Simulation summary

Ca(AsF3)(AsF6)2 (P2_12_12_1, #19) by r²SCAN shifted to the HSE06 gap → refractive index along the a axis at 589 nm 1.43, refractive index for 589 nm light polarised parallel to the b-axis 1.43, c-axis refractive index at 589 nm 1.42
BaCoRhAs2 (I-4m2, #119) by r2SCAN meta-GGA → logarithmic volume derivative of the magnetic moment 1.22, B 71.7 GPa